We ran DD-PBE0 on HSE06 geometries on substitutional W (W_Ge) in Ge (at the measured lattice, charge -1, spin 1/2, about D2d symmetry, nucleus: Ge with 4 Ge at 2.45 Å, 6.18 Å from the atom with the most spin, mean of 8 alike) (remark: the isotropic part lacks core polarization) and found that its isotropic ⁷³Ge hyperfine coupling a is 0.26 MHz and its axial ⁷³Ge hyperfine coupling b (A∥ = a + 2b) is 0.05 MHz.